Formula & Symmetry & Case & Functional & Remark & Result \\
\hline
monoclinic In2AlP2As & Cm & at 1 gigapascals & LAK & - & calculated band gap 1.87 eV \\
Mg3ZnCd & Imm2 & - & HSE06 hybrid DFT & - & K_0 44 GPa \\
MoOBr2I2 & C2/m & - & r²SCAN+rVV10 & - & a 13.15 angstrom; b lattice parameter 3.747 angstrom; length of lattice vector c 9.148 angstrom; density 5.236 g/cm^3; average nearest-neighbor distance 2.354 angstrom; angle between the a and c axes of the conventional cell 132.3 degrees \\
monoclinic Lu-Pt-Ga compound Lu2Pt2Ga & C2/m & - & MACE-MPA-0 (machine-learned potential) & - & mean atomic volume 19.9 Å3/atom \\
monoclinic Cu-Al compound Cu4Al & C2/m & - & DFT-LDA & - & N(E) within ~0.2 eV of E_F 0.294 states/eV per atom \\
cubic La-Au-Zn compound LaAu4Zn & F-43m & - & HSE06 hybrid DFT & doubtful: it includes the strain energy of another functional's geometry & formation energy per atom -0.45 eV per atom \\
monoclinic ordered Sn0.5Ge0.5Se0.5Te0.5 & P21/m & under uniaxial strain of +2% in the [010] direction, other dimensions fixed & DFT-LDA & without LO-TO splitting & highest optical phonon frequency at Γ 198 cm⁻¹ \\
triclinic In2BiSb3Te2 & P1 & - & PET-OMat-S (machine-learned potential) & - & K_0 20 GPa \\